According to PBEsol, tetragonal Ge2 Ni2 Sr1 (I4/mmm) (wavelength: 532, thickness: 10) has a chroma C* of 5, a share of sunlight that a flat surface absorbs of 44 %, a transmittance of daylight through a film 10 nm thick of 37 %, a width of the hyperbolic range of photon energy of 0.00 eV and a contrast of the reflectance between polarisations at 532 nm of 0 points.
At the HSE06 level, rhombohedral Li1 Na1 O6 Sn1 Te1 (R3) shows a calculated least direct gap of 3.30 eV, a density of 5.62 g/cm³ and an energy above competing phases of 69 meV/atom.